Simulation summary

crystal	space group	case	method	result
intermetallic SrAuAl	No. 62	-	GGA-PBEsol	near-Fermi-level density of states (DOS, window half-width ≈ 0.4 eV) 0.486 states/eV per atom
VPtAl	P63/mmc	spins alternating (0001) planes	GGA-PBEsol	near-Fermi-level density of states (DOS, window half-width ≈ 0.4 eV) 0.859 states/eV per atom; ΔE with respect to the FM-initialized state -60.03 meV per V atom